Calculated properties

compound, space group, system, functional, remark, result
HfZr4Ti3Si8, Pm, -1.5% biaxial strain in the (001) plane, PBE, -, longest distance from Ti to its first shell of neighbours 2.839 Å; strain normal to the (001) plane 0.789 %
InGaSeTe, Ima2, -0.75% biaxial strain in the (001) plane, LDA, -, calculated band gap 0.00 eV
Ga4InN5, R-3m, +1% biaxial (0001) strain at constant perpendicular cell length, GFN1-xTB (tight binding), -, "energy relative to the unstrained cell 2.089 meV/atom; mean in-plane stress, positive in tension 2.786 GPa"
PbCdTe2, R-3m, +1% biaxial strain in the (0001) plane, PET-OMat-S (machine-learned potential), -, volume 32.3 Å³/atom
Co2NiRuSi8, R3m, +1.5% (0001) biaxial strain, PBE, -, "density of states within about 0.4 eV of the Fermi level 0.350 states/eV per atom; mean in-plane stress, positive in tension 3.990 GPa"
GeSe2Sn, Pmc2_1, -, rVV10, -, volume 26.9 Å³/atom
nickel monoaluminide (NiAl), C2/m, +2% (010) biaxial strain, r²SCAN, "doubtful: the average over energy may be far from the value at the Fermi level itself, and can even change the other way", density of states within about 0.2 eV of the Fermi level 0.497 states/eV per atom
A15 Nb3Al, Pm-3n, "+1% biaxial strain in the (110) plane, other dimensions held", PBEsol, doubtful, energy relative to the unstrained cell 1.606 meV/atom
MoN2W, Cc, -1% (001) biaxial strain, PBEsol, -, volume 9.8 Å³/atom
Mg2O7Zn5, R3m, -, rigid-ion Morse (force field), -, elastic constant C44 30.78 GPa; Poisson's ratio (Hill average) 0.385; longitudinal speed of sound in a polycrystal 6.212 km/s; transverse speed of sound in a polycrystal 2.689 km/s; elastic Debye temperature 397.5 K
CoNiPt, P3m1, -, PBEsol, not the ground state; doubtful, magnetic moment 0.00 μB/atom
AlGa2InP4, P3m1, "P3m1-ordered, unlike-pair fraction 10%", LDA, doubtful: it includes the strain energy of another functional's geometry, formation energy -0.37 eV/atom
MoO6W, Fm-3m, uniaxial [111] strain of -0.5%, PBE, -, lattice constant a 7.637 Å; density 5.604 g/cm³; mean distance to the nearest neighbour 1.907 Å; shortest distance from Mo to its first shell of neighbours 1.906 Å; longest distance from Mo to its first shell of neighbours 1.906 Å; mean transverse strain 0.182 %
HfO6Pb2Ti, P4/mmm, -, PBE, -, formation energy -2.43 eV/atom
SrZn13, Fm-3c, -3% (001) biaxial strain, MACE-MPA-0 (machine-learned potential), -, "energy relative to the unstrained cell 13.70 meV/atom; mean in-plane stress, positive in tension -4.722 GPa"
MgAgCu, Imma, -2% uniaxial strain along [010], PBEsol, -, "density of states within about 0.2 eV of the Fermi level 0.400 states/eV per atom; energy relative to the unstrained cell 1.708 meV/atom; uniaxial stress, positive in tension -1.702 GPa"
lead monoxide (PbO), -, 2D form, r²SCAN, -, ionization potential 5.00 eV
VSnS4, P3m1, -, PBE+D3(BJ), -, density 4.155 g/cm³; mean distance to the nearest neighbour 2.469 Å; lattice constant a 3.471 Å; lattice constant c 11.41 Å; mean distance from the V site to its 6 nearest neighbours 2.408 Å
GST124 (GeSb2Te4), R-3m, uniaxial [1-100] strain of +2%, LDA, doubtful, density of states within about 0.2 eV of the Fermi level 0.346 states/eV per atom
CdFeO4Sr2, I4/mmm, -, PBEsol, -, formation energy -1.95 eV/atom
HfTi3, Imm2, uniaxial [100] strain of -2.4%, PBE, -, density of states within about 0.2 eV of the Fermi level 1.053 states/eV per atom; mean Fermi velocity 2.635 10⁵ m/s
SnGeSi, P3m1, -1% uniaxial strain along [11-20], r²SCAN, -, volume 25.6 Å³/atom
delta-AuSn, -, -, PBE, doubtful: the differences between the cells may be largely numerical noise or rounding, lowest optical phonon at the zone centre (negative if imaginary) 52.67 cm⁻¹
Sb2SeTe2, -, "2D form, uniaxially strained by +0.5% along a shortest lattice vector", HSE06@PBE, doubtful, electron affinity 4.39 eV
C4GeSi3, P3m1, constrained to the PbSi3C4 lattice, PET-OMat-S (machine-learned potential), -, bulk modulus 113 GPa
AlInO6Zn3, R3m, -, PBE+D3(BJ), doubtful: it includes the strain energy of another functional's geometry, formation energy -1.62 eV/atom
Ba2HfO6Ru, Fm-3m, -, MACE-MPA-0 (machine-learned potential), without LO-TO splitting, highest zone-center phonon 729 cm-1
Zn5S4Se, R3m, +2% uniaxial strain along [0001], Stillinger-Weber (force field), -, "energy relative to the unstrained cell 2.004 meV/atom; uniaxial stress, positive in tension 1.547 GPa"
Cd2Hg2SSeTe2, Pmm2, -, B3LYP, -, calculated band gap 0.95 eV
AsBrCaCd, P-6m2, constrained to the CaCdAsCl lattice, MACE-MPA-0 (machine-learned potential), -, bulk modulus 57 GPa
Al2NP, R3m, -2.4% biaxial strain in the (0001) plane, PET-OMat-S+D3(BJ) (machine-learned potential), -, volume 14.2 Å³/atom
ZrGeO4, P-4m2, -, PBE, -, density 5.761 g/cm³; lattice constant a 3.460 Å; lattice constant c 5.487 Å